Calculated properties

formula & space group & system & theory & mean IS (vs. metallic Ir) [mm/s] \\
\hline
Ti6Ir5Ge & C2/m & 193Ir Mössbauer spectrum & r2SCAN & 1.20 \\
Ir₉PtV₂ & P4/mmm, tetragonal & Ir-193 Mossbauer data & r2SCAN & 0.43 \\
LaIr5Si2 & Immm & 193Ir Mössbauer spectrum & r2SCAN & -0.02 \\
Cu₂IrY₆ & Immm, orthorhombic & Ir-193 Mossbauer data & r2SCAN & 1.68 \\
Ga₃Ir₄TiY₂ & P4̄m2, tetragonal & Ir-193 Mossbauer data & r2SCAN & 0.83 \\
B₂BeIr₅Mg₂ & P4/mbm, tetragonal & Ir-193 Mossbauer data & r2SCAN & -0.24 \\
V2CrCoIr2Al2 & P-4m2 & 193Ir Mössbauer spectrum & r2SCAN & 1.10 \\
Mg2Rh3Ir3B4 & Pm & 193Ir Mössbauer spectrum & r2SCAN & -0.26 \\
Ir₅MgZn₆ & Immm, orthorhombic & Ir-193 Mossbauer data & r2SCAN & -1.10 \\
Ti3CoIr2 & Cmmm & 193Ir Mössbauer spectrum & r2SCAN & 1.54 \\
Ga₄Ir₃ & R3̄m, rhombohedral & Ir-193 Mossbauer data & r2SCAN & -0.61 \\
Ir₃La₂Sn₄Zn & P4̄m2, tetragonal & Ir-193 Mossbauer data & r2SCAN & -0.04 \\
CaLa4Ir2 & Ima2 & 193Ir Mössbauer spectrum & r2SCAN & 2.97 \\
Ir₆Rh₅V & Immm, orthorhombic & Ir-193 Mossbauer data & r2SCAN & 0.63 \\
Ge₄Ir₃Pd & Pm, monoclinic & Ir-193 Mossbauer data & r2SCAN & -0.68 \\
Hf₃Ir₄Sc & Pmmm, orthorhombic & Ir-193 Mossbauer data & r2SCAN & 1.12 \\